compound & case & functional & result \\
\hline
second intermediate in the aqueous cleavage of the Si-N bond of Si(OH)-NH at a corner of the cage Si4(NH)6, whose other corners bear H (a cluster model of silicon nitride) by water (helped by H3PO4) & 3 further explicit waters, etchant at 1 mol/L, associative path; at this point: adduct & B3LYP-D4/C-PCM & interatomic distance r(Si-N) for the bond to the departing group 1.860 Å \\
intermediate in the aqueous cleavage of the Si-N bond of Si(OH)3-NHSi(OH)3 (a cluster model of silicon nitride) by HF with H3O⁺ & 3 further explicit waters, etchant at 1 mol/L, its parts already together, associative path; at this point: adduct & B3LYP-D4/C-PCM & interatomic distance r(Si-N) for the bond to the departing group 1.995 Å; d(Si–F) of the new bond 1.688 Å; ∠(new ligand–central atom–leaving group) 180 ° \\
TS2 for Si–N bond cleavage in Si(NH₂)₂(OH)–NH₂ (silicon nitride cluster model) by HF₂⁻ in water & 3 further explicit waters, etchant at 1 mol/L, associative path; at this point: Si-N breaks & B3LYP-D4/C-PCM & interatomic distance r(Si-N) for the bond to the departing group 2.916 Å; magnitude of the imaginary vibrational frequency 80 1/cm \\
first intermediate in the aqueous cleavage of the Si-N bond of Si(OSiH3)2(NH2)-NHSiH3 (a cluster model of silicon oxynitride) by water (helped by H3PO4) & 3 further explicit waters, etchant at 1 mol/L, associative path; at this point: adduct & B3LYP-D4/C-PCM & interatomic distance r(Si-N) for the bond to the departing group 1.718 Å \\
the second intermediate in the aqueous cleavage of the Si-N bond of Si(CH3)(OH)2-NHSiH3 (a cluster model of SiCN) by HF with H3O⁺ & 3 further explicit waters, etchant at 1 mol/L, its parts already together, associative path; at this point: adduct & B3LYP-D4/C-PCM & interatomic distance r(Si-N) for the bond to the departing group 2.026 Å; d(Si–F) of the new bond 1.700 Å; ∠(new ligand–central atom–leaving group) 172 ° \\
third intermediate in the aqueous cleavage of the Si-N bond of Si(NH2)2F-NHSiH3 (a cluster model of silicon nitride) by H3PO4 & 1 further explicit water, etchant at 1 mol/L, associative path; at this point: adduct & B3LYP-D4/C-PCM & interatomic distance r(Si-N) for the bond to the departing group 1.759 Å \\
second transition state in the aqueous cleavage of the Si-N bond of Si(OSiH3)2(NH2)-NHSiH3 (a cluster model of silicon oxynitride) by HF & 3 further explicit waters, etchant at 1 mol/L, associative path; at this point: Si-O forms & B3LYP-D4/C-PCM & interatomic distance r(Si-N) for the bond to the departing group 1.739 Å; magnitude of the imaginary vibrational frequency 46 1/cm; incipient Si–O bond length 2.530 Å; angle between the incoming and leaving groups at the reaction center 172 ° \\
sixth transition state in the aqueous cleavage of the Si-N bond of Si(NH2)3-NHSi(CH3)3 (a cluster model of SiCN) by HF with H3O⁺ & 3 further explicit waters, etchant at 1 mol/L, its parts already together, associative path; at this point: Si-N breaks & B3LYP-D4/C-PCM & interatomic distance r(Si-N) for the bond to the departing group 2.857 Å; magnitude of the imaginary vibrational frequency 82 1/cm \\